DFT results

Within DFT-PBEsol, monoclinic P21/c ZrO$_2$ with 3.12% Ge substitution on the cation sublattice and 3.12% uncompensated vacancies on the O sublattice (no applied stress, one SQS realization with cell contents Zr$_{31}$GeO$_{62}$) (remark: not checked against measurements) is found to have a short lattice constant of the pseudocubic cell of 5.124 Å, an intermediate axis length of the pseudocubic unit cell of 5.206 Å and a longest pseudocubic lattice parameter of 5.303 Å.